Calculated properties

DFT-PBEsol gives La2SnO5(100) (Pbam) (9.8 Å thick film) an ionization energy of 5.80 eV. MACE-MPA-0+D3(BJ) (machine-learned potential) gives a 2D slab of CaMgP2Se6 (R3) (2L) a cleavage energy of 0.30 J/m2. DFT-HSE06 predicts that a neutral K vacancy in KTaN2 (I-42d) (32-atom cell) (remark: doubtful) has a net spin moment of the cell of 0.500 μB and a largest spin moment on one atom of 0.079 μB. PET-OMAD-S (machine-learned potential) predicts that Nb2WGe6 (C222) has a bulk modulus of 158 GPa. vdW-DF3-opt2 gives ScNiP(010) (Pnma) (7.4 Å thick film) a work function of 4.17 eV. PET-OMat-S (machine-learned potential) predicts that Mg-site Sb (Sb_Mg) in MgLaCuP2 (P3m1) (1 out of 6) has a substitution energy of 2.62 eV. DFT-r2SCAN predicts that HfTiZrNi4Si4 (Imm2) has a mean distance from Ti to its 12 nearest neighbours of 2.731 Å. DFT-PBEsol gives a neutral Sc vacancy in ScNbPt2Sn2 (Pmn21) (24-atom cell, from the pure elements) a defect formation energy of 4.46 eV. DFT-r2SCAN gives HgZn4S3Te2(11-20) (R3m) (8.1 Å thick film) a surface energy of 0.22 J/m2. SG4 gives Ga-site Pb (Pb_Ga) in Mg2GaSbN4 (Pmn2_1) (1 out of 4) a computed widest gap near the Fermi level of 0.893 eV and a computed gap between filled and empty levels of 0.000 eV. DFT-HSE06 predicts that Mg2Pt5Cu (I4/mmm) has a density of states within about 0.4 eV of the Fermi level of 0.398 states/eV per atom. HISS gives Cs2SrMnBr6 (P-3m1) (remark: doubtful) a hole mass (harmonic mean over directions) of 2.167 m_e.